Within revTPSS, 4H-SiC (P63mc starting geometry) (remark: doubtful: it includes the strain energy of another functional's geometry) is found to have a structural energy difference relative to the Imm2 form of -375.6 meV per atom.